First-principles data

AuLaBa2O6 (R-3), element: Au / r²SCAN, harmonic / single-axis r.m.s. atomic displacement √⟨u²⟩ of Au at T = 298 K (r2SCAN meta-GGA) 0.055 Å